{"compound": "Sc3Ru2Ir", "space_group": "P4/mmm", "method": "PBEsol", "density of states within about 0.2 eV of the Fermi level [states/eV per atom]": 0.601, "shear modulus (Hill average) [GPa]": 70.62, "Young's modulus (Hill average) [GPa]": 185.9, "elastic constant C11 [GPa]": 284.1, "elastic constant C12 [GPa]": 110.4, "elastic constant C13 [GPa]": 112.3}
{"compound": "Ti2TaSb(1 1 0)", "space_group": "P4/mmm, tetragonal", "system": "4.9 Å film", "method": "r2SCAN", "density of states within about 0.2 eV of the Fermi level [states/eV per atom]": 1.259}
{"compound": "Co2PtSi2", "space_group": "P4/mbm", "system": "(100) surface, 13.2 Å film", "method": "r2SCAN", "remark": "doubtful: a missing or small moment may come from starting with too little spin, or none", "density of states within about 0.2 eV of the Fermi level [states/eV per atom]": 0.699}
{"compound": "Ta2Co2Al", "space_group": "P4/mbm", "system": "(100) surface, 10.2 Å film", "method": "PBEsol", "density of states within about 0.2 eV of the Fermi level [states/eV per atom]": 0.795}
{"compound": "Mn2IrAl", "space_group": "F-43m, cubic", "method": "r2SCAN", "density of states within about 0.2 eV of the Fermi level [states/eV per atom]": 0.202, "mean Fermi velocity [10⁵ m/s]": 7.343, "spin polarisation near the Fermi level [%]": 88.56, "largest spin moment on one atom [μB]": 4.012}
{"compound": "DyNi2P2", "space_group": "I4/mmm, tetragonal", "method": "OFR2", "density of states within about 0.2 eV of the Fermi level [states/eV per atom]": 0.794, "spin polarisation near the Fermi level [%]": -50.99, "largest spin moment on one atom [μB]": 4.534}
{"compound": "Nb5Te(0 1 0)", "space_group": "Cmmm, orthorhombic", "system": "20.6 Å film", "method": "r2SCAN+SOC", "density of states within about 0.2 eV of the Fermi level [states/eV per atom]": 0.818}
{"compound": "Ba2AuCu(1 1 0)", "space_group": "Fm-3m, cubic", "system": "5.5 Å film", "method": "PBEsol", "remark": "doubtful", "density of states within about 0.2 eV of the Fermi level [states/eV per atom]": 0.908}